Computed values

tetragonal SnLaSe (P4/nmm) by PET-OMat-S (machine-learned potential) => ΔE_f -1.4 eV/atom
monoclinic ReMo3TaS10 (Cm) by r2SCAN+D3(BJ) => ΔE_f -1.0 eV/atom
tetragonal ZnAg4Ca5 (P4/mmm) by PBEsol => ΔE_f -0.3 eV/atom
cubic AlZnY2 (Fm-3m) by mBEEF (remark: doubtful: it includes the strain energy of another functional's geometry) => ΔE_f -0.4 eV/atom